Simulation summary

[B3LYP-D4/C-PCM with 12 explicit outer waters] C2H5NO2 dissolved in water, singlet, protonated at amine N; ligand, in any protonation state: glycinate: mean number of solute–H···OH₂ hydrogen bonds to the outer waters = 2.7, average number of hydrogen bonds accepted from outer-sphere water molecules = 3.7
[B3LYP-D4/C-PCM with 12 explicit outer waters] C7H6N2 dissolved in water, singlet, protonated at ring N; ligand, in any protonation state: benzimidazole: mean number of solute–H···OH₂ hydrogen bonds to the outer waters = 1, average number of hydrogen bonds accepted from outer-sphere water molecules = 1.7